HgCrIrO6 [C2] by DFT-r2SCAN → electric field gradient Vzz at Cr -1.10 ×10²¹ V/m², quadrupole asymmetry parameter for chromium 0.52, absolute value of eQV_zz/h at the chromium nucleus 3.97 MHz, highest-frequency Cr NQR line 2.07 MHz
V2WSe6 [C2/m] by r2SCAN+rVV10 → electric field gradient Vzz at V -4.51 ×10²¹ V/m², quadrupole asymmetry parameter for vanadium 0.24, absolute value of eQV_zz/h at the vanadium nucleus 5.68 MHz, highest-frequency V NQR line 1.21 MHz, electric field gradient Vzz at W -21.8 ×10²¹ V/m², quadrupole asymmetry parameter for tungsten 0.42
GdRhIn2 [Cmcm] by DFT-r2SCAN → electric field gradient Vzz at Gd 14.2 ×10²¹ V/m², quadrupole asymmetry parameter for gadolinium 0.82, absolute value of eQV_zz/h at the gadolinium nucleus 436 MHz, highest-frequency Gd NQR line 241 MHz, electric field gradient Vzz at Rh 6.42 ×10²¹ V/m², quadrupole asymmetry parameter for rhodium 0.62
Rh6Ga5Sn [Cmmm] by DFT-r2SCAN → electric field gradient Vzz at Sn -6.89 ×10²¹ V/m², quadrupole asymmetry parameter for tin 0.02
spinel CuFeRh4S8 by DFT-r2SCAN → electric field gradient Vzz at Rh -4.50 ×10²¹ V/m², quadrupole asymmetry parameter for rhodium 0.00
Zr5Si2Sb2 [Cmce] by DFT-r2SCAN → electric field gradient Vzz at Si 2.39 ×10²¹ V/m², quadrupole asymmetry parameter for silicon 0.10, electric field gradient Vzz at Sb 7.27 ×10²¹ V/m², quadrupole asymmetry parameter for antimony 0.54, absolute value of eQV_zz/h at the antimony nucleus 95.5 MHz, highest-frequency Sb NQR line 27.3 MHz
C2H8N4O6Zn [P-1] by r2SCAN+rVV10 → electric field gradient Vzz at Zn 1.28 ×10²¹ V/m², quadrupole asymmetry parameter for zinc 0.25, absolute value of eQV_zz/h at the zinc nucleus 3.79 MHz, highest-frequency Zn NQR line 1.12 MHz
Nb5Pd4As4 [I4/m] by DFT-r2SCAN → electric field gradient Vzz at As 3.01 ×10²¹ V/m², quadrupole asymmetry parameter for arsenic 0.35, absolute value of eQV_zz/h at the arsenic nucleus 22.6 MHz, highest-frequency As NQR line 11.5 MHz
Y2Ni3AuGa4 [P-4m2] by DFT-r2SCAN → electric field gradient Vzz at Y 3.94 ×10²¹ V/m², quadrupole asymmetry parameter for yttrium 0.20
CaRhPdGe2 [I-4m2] by DFT-r2SCAN → electric field gradient Vzz at Ca -0.98 ×10²¹ V/m², quadrupole asymmetry parameter for calcium 0.00, absolute value of eQV_zz/h at the calcium nucleus 0.967 MHz, highest-frequency Ca NQR line 0.207 MHz, electric field gradient Vzz at Rh -2.74 ×10²¹ V/m², quadrupole asymmetry parameter for rhodium 0.00
C26H28Cl2N4O2RuS2 [C2] by r2SCAN+rVV10 → electric field gradient Vzz at Cl 33.9 ×10²¹ V/m², quadrupole asymmetry parameter for chlorine 0.10, absolute value of eQV_zz/h at the chlorine nucleus 67.0 MHz, highest-frequency Cl NQR line 33.6 MHz
SrSc2O4 [Cmcm] by DFT-r2SCAN → electric field gradient Vzz at Sr -4.56 ×10²¹ V/m², quadrupole asymmetry parameter for strontium 0.80, absolute value of eQV_zz/h at the strontium nucleus 33.6 MHz, highest-frequency Sr NQR line 5.30 MHz, electric field gradient Vzz at Sc -3.77 ×10²¹ V/m², quadrupole asymmetry parameter for scandium 0.71